SCAN run on Fe₄Ni₂Pt (space group #166) finished: electronic density of states near the Fermi level (within about 0.2 eV) = 0.817 states/eV per atom, spin polarization near the Fermi level = -67.07 %, maximum local spin moment = 3.101 μB